First-principles data

Compound; Case; Functional; Remark; Result
reaction Zr(MeCp)(CH3)* → Zr(MeCp)* + CH3* on Al-terminated D023-ZrAl3(110); -; harmonic transition-state theory on optB88-vdW//rev-vdW-DF2; the same calculation in rev-vdW-DF2 missed its lab check on barriers; "log10 of the forward rate constant in s⁻¹ (200 °C) 8.6; log10 of the forward rate constant in s⁻¹ (300 °C) 9.5; log10 of the forward rate constant in s⁻¹ (400 °C) 10.2; log10 of the backward rate constant in s⁻¹ (300 °C, per site at unit coverages) 6.9"
the reaction AlH3(N(CH3)3)* → AlH2(N(CH3)3)* + H* on Mo(110) precovered with 8.0 Cl per nm²; 1.12 nm² cell; harmonic transition-state theory on rev-vdW-DF2; "this method missed its lab check on clean surfaces' barriers; the layer rearranges into a higher form than its reference, and a lower one may exist; it may split as it lands; the barrier may be too high, as the path starts above the reactants' lowest state; the saddle has no imaginary mode on a rigid slab; may be too fast, as any rise to the separated fragments isn't counted"; "log10 of the forward rate constant in s⁻¹ (200 °C) 8.6; log10 of the forward rate constant in s⁻¹ (300 °C) 9.3; log10 of the forward rate constant in s⁻¹ (400 °C) 9.8"
the reaction Al(N(CH3)2)2(Me-amd)* → Al(N(CH3)2)2* + Me-amd* on Al/Cu-terminated η2-CuAl(001) (axes b < c < a); Me-amd: N,N'-dimethylacetamidinate; harmonic transition-state theory on r2SCAN+rVV10//rev-vdW-DF2; "the same calculation in rev-vdW-DF2 missed its lab check on barriers; the barrier may be too low, as DFT didn't follow the whole path"; "log10 of the forward rate constant in s⁻¹ (200 °C) 4.1; log10 of the forward rate constant in s⁻¹ (300 °C) 5.9; log10 of the forward rate constant in s⁻¹ (400 °C) 7.1; log10 of the backward rate constant in s⁻¹ (300 °C, per site at unit coverages) 0.3; log10 of the reaction probability per collision from the gas (300 °C) 0.0"
the reaction Si2H6* → SiH3SiH2* + H* on Si-terminated CoSi2(111) precovered with 4.0 (Cp) per nm²; 1.49 nm² cell; harmonic transition-state theory on RPBE//rev-vdW-DF2; "the layer has a lower arrangement that the search missed; the reactant is unbound in this method, so this means little"; "log10 of the forward rate constant in s⁻¹ (200 °C) -7.0; log10 of the forward rate constant in s⁻¹ (300 °C) -3.8; log10 of the forward rate constant in s⁻¹ (400 °C) -1.5"